With DFT-PBEsol, we obtain for the band of the bend of OH bonded to Al and Si (one mode per cell) at the reacting site after the step O-SiMe3* + Al2Me6 → O-Al2Me5* + SiMe4 (earlier: SiMe3(NMe2) binds at O-H and loses NMe2 as HNMe2) on (101) surface of α-cristobalite SiO₂ with 4.9 Q³ silanols/nm² (cell covering 1.6 square nanometres) (remark: not checked against measurements; the product may have lower forms; rough, from few k-points) an integrated IR absorption intensity per cell, summed over both in-plane polarisations of 69 km/mol.
With r2SCAN+rVV10, we obtain for the removal of one surface atom as Pd(g) on initially unpassivated palladium (111) surface with fluorine adsorbed to an areal density of 1.3 atoms/nm² (simulation cell with a 0.79 nm² cross-section parallel to the surface) (remark: not checked against measurements; an upper bound; its electronic state is in doubt; r2SCAN+rVV10's magnetism here may be an artefact) a lowest-energy removal cost among the sites examined, any ligands taken off the surface of 5.27 eV.
Calculations on the removal of one surface atom as PBr3(g) on initially bare InP(110), after adsorbing 8.2 HBr per nm² (1.47 nm² cell) with r2SCAN+rVV10 (remark: not checked against measurements; a rebuilt layer, which a real surface needn't reach; an upper bound) yield a lowest-energy removal cost among the sites examined, any ligands taken off the surface of 5.44 eV.
With B3LYP-D4/C-PCM, we obtain for the third transition state (TS3) in the aqueous cleavage of the Hf-O bond of Hf(OH)₃-OHf(OH)₃, a cluster model of HfO₂, by F⁻ (2 further explicit waters, etchant at 1 mol/L, a path on which the metal first binds the new group; at this point: Hf-O breaks and H transfer) a length of the Hf–O bond to the leaving group of 3.108 angstrom and a modulus of the imaginary frequency ω_i of 81 cm^-1.
With PBEsol on HSE06 geometries, we obtain for the B_C–Mg_C pair in C (Fd3̄m) (charge +1, spin 1, about C3v symmetry, nucleus: C with 4 C at 1.53 to 1.54 Å, 2.35 Å from the atom with the most spin, mean of 6 alike) a carbon-13 contact hyperfine coupling of 9.64 MHz, a ¹³C anisotropic hyperfine parameter b (A∥ = a + 2b) of 2.42 MHz and a site spin magnetisation (Voronoi-cell integration) of 0.035 electrons.
With r2SCAN+rVV10, we obtain for polar orthorhombic (Pca21) Hf₀.₅Zr₀.₅O₂ with Gd on 12.5% of the cation sites and compensating vacancies on 3.12% of the O sites (-2% biaxial strain relative to the polar phase's (111) plane, lowest-energy orientation for this phase, one Hf₁₄Zr₁₄Gd₄O₆₂ SQS cell) (remark: not checked against measurements) a minimum pseudocubic lattice parameter of 5.074 angstrom, a length of the middle pseudocubic axis of 5.111 angstrom and a largest pseudocubic lattice parameter of 5.222 angstrom.
Calculations on the band of the symmetric Rh-Si stretch of SiH bonded to three Rh (one mode per cell) at the reacting site before the step SiH3* → SiH2* + H* (earlier: SiH4 dissociates at its bond to H) on Rh(111) with no preadsorbed species (cell covering 1.0 square nanometres) with DFT-PBEsol (remark: not checked against measurements; two H had left the Si atom beforehand, which the equation doesn't show) yield an infrared intensity per cell for polarization perpendicular to the surface of 3.9 km/mol.
With DFT-HSE06, we obtain for Bi on Ge's site next to P on Ge's site in diamond-cubic Ge (Fd-3m) (at the measured lattice, charge +1, spin 1/2, about Cs symmetry, nucleus: P with 3 Ge at 2.37 to 2.38 Å and 1 Bi at 2.76 Å, part of the defect and with the most spin) (remark: this charge is never the stable one) a site spin magnetisation (Voronoi-cell integration) of 0.240 electrons, a s-projected spin magnetization within the atom's PAW sphere of 0.025 electrons, a l = 1 component of the spin population in the atom's PAW sphere of 0.125 electrons and an integrated d spin density inside the atomic PAW sphere of 0.002 electrons.